DFT results

- Pt₈PdAu₃ [C2/m]: MACE-MPA-0 (machine-learned potential) VRH shear modulus G 45.28 GPa, aggregate Young's modulus Y (VRH) 126.3 GPa, max. Γ phonon freq. (computed cell) 176.4 cm-1, enthalpy of mixing ΔH_mix from the I4/mmm end members Pt₂Pd and Pt₂Au -0.664 meV atom⁻¹, Poisson's ratio from the Hill-averaged bulk and shear moduli 0.395, speed of sound (longitudinal, polycrystalline) 3.676 km/s
- NaGaSnO₄ [I-4]: LDA (remark: doubtful: it relaxed to a cell whose proportions differ from the given one's by over 8%) VRH shear modulus G 16.29 GPa, aggregate Young's modulus Y (VRH) 43.07 GPa, second-order elastic constant C11 96.73 GPa, second-order elastic constant C12 37.06 GPa, second-order elastic constant C13 31.99 GPa